ωB97M-V/SMD//B3LYP-D4 predicts that the reaction of the OH⁻ anion with Si(GeH3)(OH)2–GeH3 (model compound for SiGe) that cleaves the Si–Ge linkage in water (no further explicit waters, etchant at 1 mol/L, associative path) (remark: this method missed its lab check; with so few waters the separated reactants lie too high, so the etchant seems too reactive) has an E_el(product complex) − E_el(separated reactants) of -168.1 kJ/mol.